Simulation summary

α-quartz silicon(IV) oxide, C incorporated on the Si sublattice adjacent to N incorporated on the O sublattice, charge 0, spin 1/2, about C1 symmetry, nucleus: O with 1 C at 1.39 Å and 1 Si at 1.64 Å, 2.26 Å from the atom with the most spin
functional: HSE06 hybrid DFT
isotropic ¹⁷O hyperfine coupling a: -31.0 MHz
axial ¹⁷O hyperfine coupling b (A∥ = a + 2b): -9.83 MHz
quadrupole coupling eQVzz/h of ¹⁷O: -10.3 MHz
field-gradient asymmetry η: 0.17
net spin on the atom (in its Voronoi cell): 0.052 electrons
net s spin on the atom (in its PAW sphere): 0.004 electrons

monoclinic hafnium dioxide (P21/c), C incorporated on the O sublattice, charge +1, spin 1/2, on the O site with 3 Hf at a mean 2.08 Å, about C1 symmetry, nucleus: O with 3 Hf at 2.04 to 2.10 Å, 2.76 Å from the atom with the most spin
functional: DD-PBE0 on HSE06 geometries
isotropic ¹⁷O hyperfine coupling a: -11.1 MHz
axial ¹⁷O hyperfine coupling b (A∥ = a + 2b): -4.44 MHz
net spin on the atom (in its Voronoi cell): 0.028 electrons

indium gallium zinc oxide (InGaZnO4) (P2/m), missing Ga atom, Ga and Zn ordered in rows, charge 0, spin 1/2, about C1 symmetry, nucleus: O with 1 Zn at 1.99 Å and 3 In at 2.15 to 2.18 Å, 2.8 Å from the atom with the most spin
functional: DD-PBE0 on HSE06 geometries
remark: the state is in doubt
isotropic ¹⁷O hyperfine coupling a: 3.36 MHz
axial ¹⁷O hyperfine coupling b (A∥ = a + 2b): -3.72 MHz
quadrupole coupling eQVzz/h of ¹⁷O: -0.96 MHz
net spin on the atom (in its Voronoi cell): 0.017 electrons

alpha-aluminium oxide, H interstitial defect adjacent to an O self-interstitial, charge 0, spin 1/2, about C1 symmetry, nucleus: O with 4 Al at 1.83 to 2.04 Å, 3.81 Å from the atom with the most spin
functional: PBEsol on HSE06 geometries
remark: this charge is never the stable one
isotropic ¹⁷O hyperfine coupling a: -14.2 MHz
axial ¹⁷O hyperfine coupling b (A∥ = a + 2b): -5.87 MHz
quadrupole coupling eQVzz/h of ¹⁷O: 2.19 MHz
net spin on the atom (in its Voronoi cell): 0.034 electrons

hafnium zirconate (HfZrO4) (Pc), Ti incorporated on the Hf sublattice, polar orthorhombic phase, Hf and Zr in alternate (001) planes, charge +2, spin 1, about C1 symmetry, nucleus: O with 2 Zr at 2.02 to 2.26 Å and 1 Hf at 2.12 Å, 2.68 Å from the atom with the most spin
functional: HSE06 hybrid DFT
remark: a lower, rearranged state exists
isotropic ¹⁷O hyperfine coupling a: -4.28 MHz
axial ¹⁷O hyperfine coupling b (A∥ = a + 2b): -4.24 MHz
quadrupole coupling eQVzz/h of ¹⁷O: 1.87 MHz
field-gradient asymmetry η: 0.53
net spin on the atom (in its Voronoi cell): 0.053 electrons
net s spin on the atom (in its PAW sphere): 0.001 electrons

wurtzite ZnO (P63mc), N on O's site, charge +1, spin 1, about C1 symmetry, nucleus: O with 4 Zn at 1.96 to 1.99 Å, 3.12 Å from the atom with the most spin
functional: HSE06 hybrid DFT
remark: this charge is never the stable one
isotropic ¹⁷O hyperfine coupling a: -3.49 MHz
axial ¹⁷O hyperfine coupling b (A∥ = a + 2b): -3.63 MHz
quadrupole coupling eQVzz/h of ¹⁷O: -0.64 MHz
field-gradient asymmetry η: 0.65
net spin on the atom (in its Voronoi cell): 0.038 electrons
net s spin on the atom (in its PAW sphere): 0.001 electrons